When the complex formed by a F atom occupying an O lattice site and a F atom occupying an O lattice site (F_O–F_O) in α-quartz O₂Si (charge -1, spin 1/2, about C1 symmetry, nucleus: Si with 4 O at 1.58 to 1.63 Å, 3.14 Å from the atom with the most spin) is calculated with DD-PBE0 on HSE06 geometries (remark: this charge is never the stable one), the net unpaired spin inside the atomic Voronoi polyhedron is 0.008 electrons.